Simulation summary

* gas-phase dissociation RuCp(allyl)(CO) → RuCp(CO) + allyl: ωB97M-V//ωB97X-D3(BJ) (remark: not checked against measurements) bond cleavage energy at 0 K 3.57 eV
* Pt(CO)3(NH3) → Pt(CO)2(NH3) + CO (gas phase): r²SCAN-D4//ωB97X-D3(BJ) (remark: not checked against measurements) bond cleavage energy at 0 K 0.95 eV
* unimolecular decomposition of COBr2(g) to COBr(g) and Br(g): ωB97M-V//ωB97X-D3(BJ) (remark: not checked against measurements) bond cleavage energy at 0 K 2.28 eV
* the gas-phase dissociation CoMe(CO)3 → CoMe(CO)2 + CO: B2GP-PLYP-D3(BJ)//ωB97X-D3(BJ) (remark: not checked against measurements; the double hybrid and the other functionals disagree; a ground state's spin is unsure) bond cleavage energy at 0 K 2.28 eV
* gas-phase dissociation Mo(vinyl)F5 → Mo(vinyl)F4 + F: ωB97M-V//ωB97X-D3(BJ) (remark: not checked against measurements) bond cleavage energy at 0 K 2.99 eV
* gas-phase dissociation InMe(CF3) → InMe + CF3: ωB97M-V//ωB97X-D3(BJ) (remark: not checked against measurements) bond cleavage energy at 0 K 1.26 eV
* unimolecular decomposition of MnH(CO)5(g) to Mn(CO)5(g) and H(g): ωB97M-V//ωB97X-D3(BJ) (remark: not checked against measurements) bond cleavage energy at 0 K 2.88 eV
* gas-phase dissociation Ge(OH)(Me-amd) → Ge(OH) + Me-amd, Me-amd: N,N'-dimethylacetamidinato: r²SCAN-D4//ωB97X-D3(BJ) (remark: not checked against measurements) bond cleavage energy at 0 K 3.52 eV
* As(SiH3) → As + SiH3 (gas phase): CCSD(T)//ωB97X-D3(BJ) (remark: not checked against measurements) bond cleavage energy at 0 K 2.30 eV
* the gas-phase dissociation GaI2 → GaI + I: CCSD(T)//ωB97X-D3(BJ) (remark: not checked against measurements) bond cleavage energy at 0 K 0.96 eV
* the gas-phase dissociation WOF4 → WOF3 + F: B2GP-PLYP-D3(BJ)//ωB97X-D3(BJ) (remark: not checked against measurements) bond cleavage energy at 0 K 5.59 eV
* the gas-phase dissociation CrOBr2 → CrOBr + Br: B2GP-PLYP-D3(BJ)//ωB97X-D3(BJ) (remark: not checked against measurements; spin-contaminated) bond cleavage energy at 0 K 3.53 eV